Computed values

sodium scandium fluoride (NaSc₂F₇) [#65] by r2SCAN -> CBM effective mass 3.00 m₀